{"compound": "Ti8C7", "space_group": "P4332", "system": "(100) surface", "method": "DFT-r2SCAN", "surface energy per unit area [J m⁻²]": 1.96}
{"compound": "orthorhombic WMn2Pt5", "space_group": "Cmmm, No. 65", "method": "DFT-r2SCAN", "ΔHf [eV per atom]": -0.43}
{"compound": "tetragonal CsRh4Zn2As2", "space_group": "P4/mmm, No. 123", "method": "r2SCAN+rVV10, for its lowest face", "γs [J m⁻²]": 0.50, "electron work function [eV]": 1.20}
{"compound": "orthorhombic TaNiAl", "space_group": "Cmcm, No. 63", "method": "DFT-r2SCAN", "ΔHf [eV per atom]": -0.49}